Simulation summary

V2Pd5Au (I4/mmm) by HSE06 (remark: not the ground state; doubtful: it includes the strain energy of another functional's geometry) => energy of mixing from VPd3 and VAu3 in the Pm-3m structure -52.12 meV/atom
InGa4AlSb6(010) surface (Cm), 6.5 Å film by HSE06 => mean distance to the nearest neighbour 2.653 Å, distance between the film's outermost nuclei 5.088 Å, shortest distance between two atoms 2.613 Å
LaTlInBiSe4 (P2/m) by LDA (remark: doubtful: it includes the strain energy of another functional's geometry) => formation energy -0.80 eV per atom
γ-TeO2 (P2_12_12_1), H incorporated on the O sublattice (H_O) (next to 1 Te), 1 in 16 by LDA => net spin moment of the cell 0.993 μB, largest spin moment on one atom 0.206 μB
Sn2CdPb2SeTe4 (Amm2) by PET-OMAD-S (machine-learned potential) (remark: doubtful: the cell and its end members may not have kept one structure) => energy of mixing from Sn2Pb3SeTe4 and Sn2Cd3SeTe4 in the I4/mmm structure 8.004 meV/atom
CoPtSn8 (C222) by LAK => density of states within about 0.4 eV of the Fermi level 0.362 states/eV per atom
CdCN2(11-20) surface (R-3m), 5.3 Å film by r2SCAN+D3(BJ) => ionization energy 5.12 eV
SrCuO2 (Cmcm), F incorporated on the O sublattice (F_O) (3-fold site), 1 in 16 by r²SCAN => substitution energy -0.75 eV
Sr2P(11-20) surface (R-3m), 6.7 Å film by HISS (remark: doubtful: it includes the strain energy of another functional's geometry) => surface energy 0.64 J/m²
Sc3AsTe3 (P21/m), (010) surface, 3.9 Å film by r²SCAN => surface energy 0.63 J/m²
MnFe2PdNi2(110) surface (P4/mmm), 3.7 Å film by BEEF-vdW (remark: doubtful: it includes the strain energy of another functional's geometry) => surface energy 1.85 J/m²
Cu3Au-type PtNi3, Mn incorporated on the Ni sublattice (Mn_Ni), 1 in 24 by HSE06 (remark: doubtful: the cell isn't fully relaxed) => density of states within about 0.4 eV of the Fermi level 0.288 states/eV per atom, spin polarisation near the Fermi level -46.69 %, net spin moment of the cell 30.16 μB, largest spin moment on one atom 4.218 μB
In2GaSe2S (P3m1), Br substituting for Se (site 2 of 4), 1 in 16 by r2SCAN+D3(BJ) => substitution energy 0.75 eV
CaF2-type PtAl2, Li incorporated on the Pt sublattice (Li_Pt), 1 in 16 by r2SCAN+SOC (remark: doubtful) => substitution energy 3.58 eV
ordered Ta0.75Nb0.25Co3 (Im-3m) by r²SCAN => formation energy -0.06 eV per atom
V2WTa2C5 (R3m), neutral W antisite on the Ta site (W_Ta) (site 1 of 2), 40-atom cell by r²SCAN => mean outward shift of the defect site's first shell of neighbours -0.018 Å, largest shift of a host atom 0.103 Å
In5AlP2As4 (Cm) by HSE06 => calculated widest gap near the Fermi level 0.993 eV, calculated gap between filled and empty levels 0.993 eV
ZnCu3S4 (P-43m) by HSE06 (remark: doubtful) => energy of mixing from ZnS and CuS in the F-43m structure 42.83 meV/atom
RuIr(11-20) surface (P-6m2), 6.8 Å film by GAM (remark: doubtful: it includes the strain energy of another functional's geometry) => surface energy 3.36 J/m²
CsCl-type ScAu(110) surface, 9.5 Å film by r²SCAN (remark: doubtful: the cells may differ in a second way, such as a distortion that only some of them made, so their differences needn't come from the stated change) => mean distance to the nearest neighbour 2.828 Å, shortest distance between two atoms 2.803 Å
Mg13Co (C2/m), neutral Mg vacancy (V_Mg) (site 2 of 5), 28-atom cell by HSE06 => density of states within about 0.4 eV of the Fermi level 0.336 states/eV per atom
ZnAlSbTe(11-20) surface (R3m), 8.7 Å film by HSE12 => calculated band gap 2.15 eV
CaYRh4Ge4 (P4/mmm), Zr incorporated on the Y sublattice (Zr_Y), 1 in 4 by PBEsol => density of states within about 0.4 eV of the Fermi level 0.422 states/eV per atom
BaPd2Al (R-3m), neutral Ba vacancy, 52-atom cell, from the pure elements by PET-OMat-S (machine-learned potential) => formation energy 2.48 eV